Simulation summary

With GGA-PBEsol, we obtain for F substituting for O in monoclinic hafnium(IV) oxide (threefold O site, charge +1) an on-site force constant of F (softest direction) of 3.0 eV/Å², an on-site force constant of F (intermediate direction) of 8.4 eV/Å² and an on-site force constant of F (stiffest direction) of 15.3 eV/Å².